First-principles data

iPrOH adsorbed on hydroxylated α-Al2O3(0001), with 15.3 bridging OH per nm², not dissociated, surface concentration 0.73E14 cm-2
functional: HSE06-D3//r²SCAN+rVV10
remark: not checked against measurements
adsorbate binding energy Eb (more negative = stronger binding): -0.83 eV

SiH3(NiPr2) adsorbed on monolayer MoS2 (freestanding), not dissociated, surface concentration 0.72E14 cm-2
functional: ωB97M-V//r²SCAN+rVV10
remark: not checked against measurements
adsorbate binding energy Eb (more negative = stronger binding): -0.66 eV

Si3H8 adsorbed on Si-terminated tetragonal MoSi2(112) precovered with 12.1 O per nm², 1.24 nm² cell
functional: RPBE//rev-vdW-DF2
remark: the same calculation in rev-vdW-DF2 missed its lab check on clean surfaces; the surface itself rearranges; the layer has a lower arrangement that the search missed; may include a further rebuilding of the surface
adsorption energy ΔE_ads (exothermic negative): 0.26 eV

Ru(Me-amd)2(CO)2 adsorbed on Ru(10-11), Me-amd: N,N'-dimethylacetamidinate
functional: optB88-vdW//rev-vdW-DF2
remark: the same calculation in rev-vdW-DF2 missed its lab check; some starts fell apart, so it may be short-lived
adsorption energy ΔE_ads (exothermic negative): -5.21 eV
energy of formation from Ru(s), CH4(g), NH3(g), H2O(g) and H2(g): 7.47 eV

TiCl4/H:4H-SiC(000-1), with each top-layer C bonded to a single H, not dissociated, surface concentration 1.02E14 cm-2
functional: r²SCAN+rVV10
remark: not checked against measurements; the gap nearly closes, so it's sensitive to the cell and method
adsorbate binding energy Eb (more negative = stronger binding): -0.39 eV

SiH2(CH3)2 adsorbed on Mo(110)
functional: RPBE//rev-vdW-DF2
remark: the same calculation in rev-vdW-DF2 missed its lab check; some starts fell apart, so it may be short-lived
adsorption energy ΔE_ads (exothermic negative): -1.16 eV
formation energy relative to CH4(g), SiH4(g) and H2(g): -0.51 eV

(3-dimethylaminopropyl)dimethylindium adsorbed on hydroxylated wurtzite ZnO(0001), with 5.6 bridging OH per nm², not dissociated, surface concentration 0.92E14 cm-2
functional: RPBE-D3//r²SCAN+rVV10
remark: not checked against measurements; partly dissociated, with a bond stretched by over 18%; the slab has an unscreened polarization field; a bond of the surface opens
adsorbate binding energy Eb (more negative = stronger binding): -2.00 eV

thiophene adsorbed on α-quartz SiO2(0001) with 9.7 geminal silanols per nm², not dissociated, surface concentration 0.70E14 cm-2
functional: r²SCAN+rVV10
remark: this method missed its lab check
adsorbate binding energy Eb (more negative = stronger binding): -0.38 eV